Calculated properties

With HSE06, we obtain for an O vacancy with added 2 H near the interface of orthorhombic Hf0.5Zr0.5O2(100) on amorphous SiO2 (0.3 Å from interface 1, on the orthorhombic Hf0.5Zr0.5O2 side) (remark: one site in one model; this method missed its lab check) a one third of the trace of the 91Zr hyperfine tensor A, atom with the most spin, charge state +1 of 107.3 MHz.